The (1 1 0) facet of rutile tin dioxide in P4₂/mnm, no. 136 (slab thickness = 6.8 Å) was studied in DFT (PBEsol), where its specific surface energy equals 1.05 J/m2.